DFT results

| compound | symmetry | method | electronic contribution to the dielectric constant | refractive index | optical anisotropy Δn | reflectance R (hν < Eg) | electronic polarizability [Å³ per formula unit] |
|---|---|---|---|---|---|---|---|
| Sr3Ga2P4 | C2/c | HSE06 hybrid DFT | 7.86 | 2.80 | 0.186 | 0.225 | 37.3 |